Simulation summary

Pb2Zn2STe2Se (Pm) was studied in PET-OMAD-S (machine-learned potential), where its bulk modulus equals 35 GPa.
AlBiO4 (Cmmm) was studied in GGA-PBEsol, where its shear modulus (Hill average) equals 90.63 GPa, its Young's modulus (Hill average) equals 233.2 GPa, its Poisson's ratio (Hill average) equals 0.286, its longitudinal speed of sound in a polycrystal equals 6.410 km/s, its transverse speed of sound in a polycrystal equals 3.507 km/s and its elastic Debye temperature equals 519.4 K.
Within GGA-PBEsol, LiPbCl3 (Pm) is found to have a formation energy of -1.43 eV per atom.
ZrPt4Sn (F-43m) was studied in BEEF-vdW (remark: without LO-TO splitting), where its highest zone-center phonon equals 247 cm⁻¹.
Ti2N2Se (P-3m1) was studied in GGA-PBEsol, where its formation energy equals -1.42 eV per atom.
Ir2RhAg (Pmm2) was studied in GGA-PBEsol, where its lowest optical phonon at the zone centre (negative if imaginary) equals 109.1 cm⁻¹, its electron-phonon coupling constant λ equals 0.320 and its electrons' mean free path at 300 K equals 6.274 nm.
Within PET-OMAD-S (machine-learned potential), Mg3ZnO4 (P4/nmm) (-1.5% biaxial strain in the (001) plane) is found to have an energy relative to the unstrained cell of 4.357 meV/atom and a mean in-plane stress, positive in tension of -5.105 GPa.
Within HSE, La3PS2 (Immm) is found to have an elastic Debye temperature of 331.9 K.
SnCdHg3S5 (R3m) was studied in HSE, where its computed band gap equals 0.96 eV.
stannite Cu2CdSiTe4 (I-42m) was studied in HSE, where its computed smallest direct gap equals 1.278 eV.
Within B1WC, CsNaSe (P4/nmm) (on the lattice of RbNaSe) is found to have a computed band gap of 3.32 eV.
Within r²SCAN, Pb4CdSTe4 (R-3m) (+1.6% biaxial strain in the (0001) plane, other dimensions held) is found to have a computed band gap of 0.84 eV.
Mo3Ge4Si2 (C222) was studied in PET-MAD-S 1.6 (machine-learned potential), where its volume equals 14.4 Å³ per atom.
Within DFT-LDA, Sr2AlFeO6 (Fm-3m) (remark: not the ground state) is found to have a formation energy of -2.99 eV per atom.
LiFeF6 (R-3) (on the lattice of LiOsF6) was studied in GGA-PBEsol (remark: without LO-TO splitting), where its highest zone-center phonon equals 662 cm⁻¹.
Within SevenNet-l3i5+D3(BJ) (machine-learned potential), Ba2ZnO2ClBr (I4mm) is found to have a bulk modulus of 49 GPa.